## Mo3Al (Pm-3n), Cu on Al's site
RPBE results
remark: not checked against measurements
formation energy relative to that of Cu's most stable site (extreme Mo-rich limit, where a native defect costs no energy): 0.00 eV
formation energy relative to that of Cu's most stable site (extreme Al-rich limit, where a native defect costs no energy): 0.47 eV
formation energy relative to that of Cu's most stable site (chemical potentials midway between their two extremes): 0.00 eV

## an O vacancy holding two H in amorphous In-Ga-Zn oxide (In:Ga:Zn = 1:4:1), mean over sites
DFT (r2SCAN) results
remark: a learned potential made the glass; not checked against measurements; the RPA puts such levels lower in energy
transition level below conduction band (+2/0): -0.38 eV
transition level below conduction band (+2/0, after any downhill hop at each charge): -0.32 eV

## bare Ru(0001), reaction RuCp2 → C10H9Ru* + H* (by C-H scission; RuCp2 = bis(cyclopentadienyl)ruthenium) at a full inhibitor layer of ethanol (bound by EtOH → C2H5O* + ½ H2; 5.7 per nm²), 1.57 nm² cell
optB88-vdW//r2SCAN+rVV10 results
remark: not checked against measurements; an unconfirmed saddle; the inhibitors move aside, over an unknown barrier
transition-state energy (relative to the separated reactants): 0.85 eV
shift of the transition-state energy by the inhibitor (inhibited less uninhibited surface, each at its best site): 2.41 eV

## removal of one neutral iodine atom from gaseous IrI(CO)3⁻ to leave Ir(CO)3⁻
ωB97M-V//ωB97X-D3(BJ) results
remark: not checked against measurements
dissociation energy at 0 K: 2.24 eV

## the gas-phase dissociative electron attachment e⁻ + Si(CF3)F2 → Si(CF3)F + F⁻
PBE0-D3(BJ)//ωB97X-D3(BJ) results
remark: not checked against measurements
thermochemical threshold energy at 0 K: 1.83 eV

## hydrolysis of Si(OSiH3)2Cl–OSiH3 (a cluster mimicking SiO2) at the Si–O bond promoted by H3PO4(aq), 3 additional explicit water molecules, 1 M etchant, associative pathway, not the lowest path found
PBE0-D3(BJ)/SMD//B3LYP-D4 results
remark: this method missed its lab check; a structure keeps a stray imaginary mode
Gibbs energy barrier at 25 °C (largest rise from the reactants or any minimum reached first): 78.6 kJ/mol

## monoclinic HfO2 (P21/c), interstitial Li, charge 0, spin 1/2, about C1 symmetry, nucleus: Hf with 7 O at 2.05 to 2.26 Å and 1 Li at 2.43 Å, with the most spin
hybrid DFT (HSE06) results
remark: hardly checked against measurements for such a metal; this charge is never the stable one; the orbital term is left out, and may be large; the isotropic part lacks core polarization
principal ¹⁷⁷Hf hyperfine value (smallest in size): 3.80 MHz
principal ¹⁷⁷Hf hyperfine value (middle in size): -15.2 MHz
principal ¹⁷⁷Hf hyperfine value (largest in size): -25.0 MHz

## surface-hydroxylated m-ZrO2(-111) (4.5 OH_br/nm²), O atom (in HO2; bonded to H and O, and to Zr of the surface; donating an H bond to O) of reacted H2O2 (split into HO2 (on Zr) and H (on O)), 0.75 nm⁻² coverage
HSE06 ΔSCF on r2SCAN+rVV10 geometries results
remark: its lab check passed, but had no case like this; other products may be lower; less sure, as electrons probably drifted into a level that the hole pulls down
core-level O 1s binding energy (from the vacuum level of the adsorbate-free surface, calibrated to one measured line): 538.12 eV
core-level O 1s binding-energy shift (relative to the substrate's own line): 3.48 eV